Q: What does BEEF-vdW give for tetragonal IrO10Si4 (P4/ncc)?
A: The net magnetic moment μ is 0.20 μB/atom.